First-principles data

gaseous Zr(tBu)(OMe)3⁻, doublet, anion of: (tert-butyl)trimethoxozirconium by ωB97X-D3(BJ) (remark: the ion is at best metastable) → zirconium–carbon distance (centre to ligand) 2.327 Å, smallest zirconium–oxygen internuclear separation (central atom to ligand) 1.999 Å, largest Zr–O separation between centre and ligand 2.016 Å, smallest ∠(C–Zr–O) 90 degrees, largest carbon–zirconium–oxygen bond angle 127 degrees, narrowest O–Zr–O angle 98 degrees